First-principles data

* rock salt magnesium sulfide in Fm3̄m, #225: PBE orientationally averaged effective hole mass (harmonic average) 0.497 m0, arithmetic mean of the Voigt and Reuss shear moduli 52.01 GPa, Young's modulus E in the Hill approximation 126.5 GPa, elastic stiffness coefficient c11 139.7 GPa, elastic stiffness coefficient c12 41.49 GPa
* rock-salt CaSe in Fm-3m, at 1 GPa: PBEsol orientationally averaged effective hole mass (harmonic average) 0.370 m0, arithmetic mean of the Voigt and Reuss shear moduli 36.29 GPa, Young's modulus E in the Hill approximation 89.62 GPa, elastic stiffness coefficient c11 129.2 GPa, elastic stiffness coefficient c12 19.92 GPa
* wurtzite magnesium selenide: PBE+D3(BJ) orientationally averaged effective hole mass (harmonic average) 0.511 m0
* monoclinic Mg₂TeSe in Cm, #8: vdW-DF-C09 orientationally averaged effective hole mass (harmonic average) 0.565 m0
* rhombohedral magnesium germanium nitride in R3̄m, #166: PBE orientationally averaged effective hole mass (harmonic average) 0.704 m0, arithmetic mean of the Voigt and Reuss shear moduli 144.4 GPa, Young's modulus E in the Hill approximation 344.9 GPa, elastic stiffness coefficient c11 433.0 GPa, elastic stiffness coefficient c12 107.0 GPa
* rhombohedral aluminum carbide: PBEsol orientationally averaged effective hole mass (harmonic average) 0.732 m0, arithmetic mean of the Voigt and Reuss shear moduli 114.2 GPa, Young's modulus E in the Hill approximation 278.6 GPa, elastic stiffness coefficient c11 330.1 GPa, elastic stiffness coefficient c12 120.5 GPa
* rhombohedral NaTaN₂ in R3̄m, #166, -2.4% biaxial strain in the (11-20) plane: PBE orientationally averaged effective hole mass (harmonic average) 0.348 m0, strain energy Es 15.08 meV/atom, average in-plane normal stress (+ tensile, − compressive) -8.475 GPa
* trigonal GeSi₃ in P3m1, #156, +1.6% biaxial strain in the (0001) plane, other dimensions held: AM05 orientationally averaged effective hole mass (harmonic average) 0.185 m0, strain energy Es 7.145 meV/atom, average in-plane normal stress (+ tensile, − compressive) 3.341 GPa